Calculated properties

Crystal  System  Functional  Remark  Transition-state energy relative to that on the clean surface, both referenced to the gas phase [eV]
N2H4* → NH2NH* + H* step on the (10-15) facet of Ru precovered with 1.2 DMPD per nm²  1.69 nm² cell, dmpd: 2,4-dimethylpentadienyl  r2SCAN+rVV10//rev-vdW-DF2  the same calculation in rev-vdW-DF2 missed its lab check on clean surfaces' barriers; the clean surface's cell may differ in width  0.35
reaction MoO2(acac)2* → MoO(acac)2* + O* on Mo(321) precovered with 1.2 acac per nm²  1.67 nm² cell, acac: acetylacetonate  rev-vdW-DF2  this method missed its lab check on clean surfaces' barriers; the saddle has no imaginary mode on a rigid slab; the clean surface was searched harder than the layer; it binds differently on the clean surface  0.90
HCOOH* → COOH* + H* on Rh(111) precovered with 1.3 hfac nm⁻²  1.57 nm² cell, hfac: hexafluoroacetylacetonate  optB88-vdW//rev-vdW-DF2  the same calculation in rev-vdW-DF2 missed its lab check on clean surfaces' barriers; the clean surface's value is doubtful; the clean surface's cell may differ in width  -0.15